compound & case & method & remark & result \\
\hline
substitutional Si at the C site near the interface between SiO$_{2}$ and the polar faces of 4H-SiC & SiO$_{2}$ on C-face 4H-SiC(000$\bar{1}$), interface 2, 0.4 Å deep in the 4H-SiC, site with 4 Si neighbours & TASK & one site in one model; one charge is only metastable; includes a wider rearrangement of the stack; not converged with the cell's size; the same calculation in HSE06 missed its lab check & (0/-2) charge transition level above the VBM of 4H-SiC 3.62 eV \\
the gas-phase ligand exchange SiHCl3 + Al(N(CH3)2)3 → SiHCl2N(CH3)2 + Al(N(CH3)2)2Cl & - & ωB97X-D3(BJ) & - & reaction entropy ΔS$_{r}$ (298 K, 1 bar) 30.9 J/(mol K); ΣZPE(products) − ΣZPE(reactants) 2.3 kJ/mol \\